Crystal, Symmetry, System, Functional, Mean atomic volume [Å³ per atom]
AlInSb₂, Ima2, -, SevenNet-0 (machine-learned potential), 33.3
ZnFe₂Se₄, Fd3̄m, -, MACE-MPA-0 (machine-learned potential), 19.1
Ga3AlPBi3, Cm, -, DFT-PBE, 29.9
HfZr₂MoC₂N₂, Cm, +0.75% biaxial strain in the (001) plane, DFT (r2SCAN), 12.5